DFT results

[r²SCAN+rVV10] stepped silicon (001)-(2×1) surface, rebonded SB edge structure, all other surface sites capped by H, reaction SiH4(g) → SiH3* + H* (dissociative adsorption) at two neighbouring rebonded atoms at a step's foot (bare Ge and bare Ge), periodic surface cell, 4.73 nm²: interatomic distance of the newly created Si-Ge bond in the reaction product = 2.37 Å, interatomic distance of the newly created H-Ge bond in the reaction product = 1.54 Å